{"compound": "stibnite antimony trisulfide", "space_group": "Pnma", "system": "B interstitial (Bᵢ)", "method": "HSE", "distance from the B atom to its nearest neighbour, S (charge +3) [Å]": 1.91, "distance from the B atom to its nearest neighbour, S (charge +1) [Å]": 1.88, "distance from the B atom to its nearest neighbour, S (charge -1) [Å]": 1.86}
{"compound": "Ge₄SeS₃", "space_group": "P1̄", "system": "B at the S position (B_S), ordered alloy, Wyckoff position 2i, coordinated by 3 Ge at an average distance of 2.43 Å", "method": "DD-RSH-CAM", "remark": "this charge state isn't settled", "distance from the B atom to its nearest neighbour, S (charge +5) [Å]": 1.89, "displacement of the B atom from the lattice site (charge +5) [Å]": 3.28, "distance from the B atom to its nearest neighbour, S (charge +3) [Å]": 1.79, "displacement of the B atom from the lattice site (charge +3) [Å]": 2.53, "distance from the B atom to its nearest neighbour, S (charge +1) [Å]": 1.93, "displacement of the B atom from the lattice site (charge +1) [Å]": 1.14}